Calculated properties

We ran r2SCAN on the (113) surface of MnFeGa in Pnma and found that its γ_surf is 1.81 J/m2.